When TlPbAl<sub>3</sub>SiO<sub>8</sub> (space group Pc, #7) is calculated with r2SCAN meta-GGA, the shear modulus is 38 GPa and the Young's modulus is 97 GPa.